At the r2SCAN meta-GGA level, an O atom (bonded to 1 Ga and 2 Zn; 3.55 Å from the defect) at an O vacancy (charge +2; the missing O was bonded to 1 In, 1 Ga and 1 Zn; nearest metals In at 2.1 Å, Zn at 2.2 Å, Ga at 2.4 Å, Zn at 2.9 Å and Zn at 3.0 Å) in amorphous form of InGaZnO₄ (remark: not checked against measurements; a learned potential made the glass; without the cell's charged background, about 0.2 eV higher per unit of positive charge; with the core hole its sign may differ) shows an O 1s binding energy shift without final-state effects, relative to the O average in the defect-free film of -0.20 eV and a defect-induced initial-state shift in the O 1s binding energy of the same atom of -0.21 eV.
According to RPBE//r2SCAN+rVV10, the reaction O-SiMe2(NMe2)* + NH2 → O-SiMe2(NMeCH2)* + NH3 (hydrogen abstraction by a radical; following O-H* + SiMe2(NMe2)2 → O-SiMe2(NMe2)* + HNMe2; the grafted Si is bonded to one O of the surface) on alpha-cristobalite SiO₂ (101) surface, single silanol coverage 4.9 /nm² (1.63 nm² supercell) (remark: not checked against measurements; depends on whether the radical takes a hydrogen bond) has a surface reaction barrier from the adsorbed reactant, E_act of 0.04 eV, a TS energy vs. separated reactants of 0.00 eV, a backward barrier from the adsorbed products of 0.75 eV and an energetic span δE, max(E_j − E_i) with state j after state i, desorption included of 0.06 eV.